low-cristobalite SiO$_2$(101) carrying 4.9 single silanol (≡Si–OH) sites per nm², etch step (*NH)SiF3 + H2O(g) → *NH2 + SiF3(OH)(g) (H2O breaking the last Si-N back bond), simulation cell of 1.63 nm²
functional: r2SCAN+rVV10
remark: not checked against measurements; a better way to the gas may need less
energy required to desorb the volatile reaction product: 1.03 eV

stepped Cl-covered Si(001)-(2×1) with SB steps of the rebonded type, reaction PH3(g) + Cl* → PH2* + HCl(g) (exchange with a surface group; the two bonds swap partners) at a surface Si atom that is rebonded to a step, A = 4.73 nm² per surface cell
functional: ωB97M-V//r2SCAN+rVV10 with a CCSD(T) cluster correction
remark: not checked against measurements; includes a rearrangement after desorption
energy cost of desorbing the gaseous product from the surface: -0.12 eV